Computed values

With PBEsol+SOC, we obtain for hexagonal V2MoS4Se2 (space group P-6m2) an electronic density of states near the Fermi level (within about 0.2 eV) of 0.450 states/eV per atom, a largest on-site spin moment of 0.736 μ_B and a maximum absolute site-resolved orbital moment m_orb of 0.002 μ_B.